Simulation summary

1. low-density amorphous InGaZnO4 (4.75 g/cm³), Zn atom (bonded to 4 O; 3.24 Å from the defect) at interstitial H (charge -1; as a hydroxyl; nearest metals Zn at 2.5 Å, Zn at 2.5 Å, Zn at 3.2 Å, Ga at 3.6 Å and In at 3.6 Å): LAK on r2SCAN geometries (remark: such values missed their lab check; a learned potential made the glass; metals trap two of the electrons, and in HSE06 such forms are almost never as stable as charge +1) nuclear quadrupole coupling constant C_Q of ⁶⁷Zn 23.9 MHz